{"formula": "Ga2LiNaTe4", "sg": "I-4, No. 82", "xc": "r²SCANh", "volume [Å3/atom]": 32.1}
{"formula": "InZnCu", "sg": "Imma, No. 74", "xc": "r²SCAN+rVV10", "volume [Å3/atom]": 15.8}
{"formula": "SrZr3CS5", "sg": "P-1", "xc": "DFT-r2SCAN", "volume [Å3/atom]": 20.7}
{"formula": "Mn3Ba4O10", "sg": "Cmce, No. 64", "xc": "DFT-r2SCAN", "volume [Å3/atom]": 14.0}
{"formula": "Cu3TiP2", "sg": "P-3m1, No. 164", "xc": "r²SCAN+rVV10", "volume [Å3/atom]": 13.1}
{"formula": "Mn4MgGe3", "sg": "Cmmm, No. 65", "xc": "DFT-r2SCAN", "volume [Å3/atom]": 16.6}
{"formula": "CaSiAs2S6", "sg": "P1", "xc": "DFT-r2SCAN", "volume [Å3/atom]": 26.1}
{"formula": "TaAuO4", "sg": "C2/c, No. 15", "xc": "DFT-r2SCAN", "volume [Å3/atom]": 16.8}